Computed values

Task: estimate the DFT-r2SCAN result for a single Ba atom inserted into an amorphous SiCN:H network with 39 at.% H (Fermi level at the middle of the band gap) (remark: not checked against measurements; the glass is a bond-switching model; no lower charge was tried).
Answer: q of the most stable charge state 0.00 e